Computed values

rev-vdW-DF2 predicts that AlH₂(CH₃) adsorbed on the Al/Cu-terminated (101) surface of θ-CuAl₂ (remark: this method missed its lab check on binding energies) has an adsorption Gibbs free energy ΔG_ads(T, p) at T = 200 °C and p = 10 Pa, harmonic approximation of -0.32 eV, an adsorption Gibbs free energy ΔG_ads(T, p) at T = 300 °C and p = 10 Pa, harmonic approximation of -0.06 eV and an adsorption Gibbs free energy ΔG_ads(T, p) at T = 400 °C and p = 10 Pa, harmonic approximation of 0.20 eV.